Q: What does PBEsol give for a neutral P vacancy in La4NP2Bi in Cmcm (32-atom cell, from the pure elements) (remark: doubtful: it relaxed to a cell whose proportions differ from the given one's by over 8%)?
A: The defect formation energy is 3.5 eV.

Task: estimate the r2SCAN result for Cu substituting for Zn in MgHgZn2Se4 in I-42m (1 in 8).
Answer: substitutional energy 1.8 eV

Q: What does PET-MAD-S 1.6 (machine-learned potential) give for AuSn3Ta12 in #202?
A: The transverse acoustic velocity vT in polycrystalline form is 1.919 km s⁻¹ and the Debye temperature (elastic) is 243.7 K.

Q: What does r2SCAN give for a neutral oxygen vacancy (next to 5 Li and 1 Ta) in trilithium tantalate in #12 (48-atom simulation cell)?
A: The max. atomic spin moment ms is 0.203 μ_B.

Task: estimate the mTASK result for the (001) surface of AgSbS2 in P2/c (5.4 Å film).
Answer: electron affinity χ 3.4 eV

Task: estimate the optB88-vdW result for NiMn2Cr in #123 (remark: doubtful).
Answer: electronic DOS in a window of about ±0.4 eV centered on the Fermi energy 1.008 states/eV per atom and max. atomic spin moment ms 2.530 μ_B

Task: estimate the PBEsol result for a (001) surface slab of Zr3As2 (approx. thickness 10 Å, Ti instead of the outermost Zr).
Answer: magnetization M 0.1 Bohr magnetons per atom

Task: estimate the HISS result for the Cu2NiMg4 (0001) surface in #166 (slab thickness = 14.0 Å).
Answer: calculated bandgap energy 0.0 eV

Task: estimate the HSE06 result for a (010) surface slab of Zn6HfSc5 (thickness ≈ 14 Å, indexed as {110} in the underlying cubic cell, Zr substituted for the outermost Sc).
Answer: E_vac − EF 4.2 eV

Q: What does HSE06 give for a rhenium dopant on a silicon site (site 2 of 2) in dipalladium silicide in #157 (1-in-9 replacement)?
A: The electronic DOS in a window of about ±0.4 eV centered on the Fermi energy is 0.227 states/eV per atom.

Task: estimate the SOGGA result for the YGe2NbO6 (010) surface in #38 (slab thickness = 12.4 Å) (remark: doubtful: it includes the strain energy of another functional's geometry).
Answer: surface energy 0.6 J/m2

Q: What does PBEsol give for Mg2Si2P3As in #5?
A: The compression modulus is 72 GPa.